1. CrMn2O5 (P2/c, no. 13): r2SCAN+U average net Bader charge per Mn atom 1.92 e, average net Bader charge per Cr atom 1.91 e, average net Bader charge per O atom -1.15 e